Simulation summary

Crystal & Space group & Case & Theory & Remark & Result \\
\hline
bilayer of a-Al2O3 on top of a-InGaZnO4 & - & O atom (bonded to 4 Al at 1.84 to 2.15 Å; 2.8 Å from the defect's centre; 3.2 Å into the amorphous Al2O3 from the interface) at In on Al's site (charge 0; 1.4 Å into the amorphous Al2O3 from the interface) in a stack & HSE06 & one small model of the interface; includes a wider rearrangement of the stack; atoms move off their sites & IAO atomic charge of oxygen in the electronic ground state -0.89 e \\
HfO4Zr & Pc & carbon–strontium complex (C(O)–Sr(Hf)), polar orthorhombic phase, Hf and Zr in alternate (001) planes, charge -1, spin 1/2, on the O site with 2 Hf and 1 Zr at a mean 2.11 Å, about C1 symmetry, nucleus: Sr with 7 O at 2.36 to 3.06 Å and 1 C at 2.61 Å, part of the defect, 2.61 Å from the atom with the most spin & PBEsol on HSE06 geometries & - & ⁸⁷Sr quadrupole coupling e²Qq/h -59.6 MHz; net spin within the atom's Voronoi cell 0.011 electrons \\
gas-phase ion-pair formation e⁻ + WCl4(OiPr)2 → WCl4(OiPr)⁻ + OiPr⁺ (rearranged) + e⁻ & - & - & B2GP-PLYP-D3(BJ)//ωB97X-D3(BJ) & not checked against measurements & thermodynamic threshold energy at 0 K 6.30 eV \\
(101) surface of α-cristobalite SiO2 with 4.9 Q³ silanols/nm² & - & band of the Si-O stretch of OH bonded to Hf and Si (one mode per cell) at the reacting site after the step Hf-O-H* + TiCl4 → Hf-O-TiCl3* + HCl (earlier: HfCl4 binds at O-H and loses Cl as HCl, then H2O replaces the grafted group's Cl with OH, releasing HCl (three times)), 1.6 nm² cell & PBEsol & such values missed their lab check in r2SCAN+rVV10; the product may have lower forms; less sure, as it couples to atoms that were held & harmonic vibrational wavenumber ν̃ 805 cm-1 \\